Computed values

We ran PBEsol on the point defect P_N (site 3 of 6) in Nb₆WCN₆ in Cm, No. 8 (site fraction 1/12) and found that its substitution energy is 2.69 eV.